Calculated properties

[r2SCAN+rVV10//rev-vdW-DF2] reaction between surface-bound Ta(NH)I and one hydrogen adatom to give Ta(NH) and HI, both adsorbed, on the N-terminated (10-11) face of epsilon-phase TaN (remark: this method puts whole depositions too far uphill): energy of reaction with all species adsorbed separately = 2.83 eV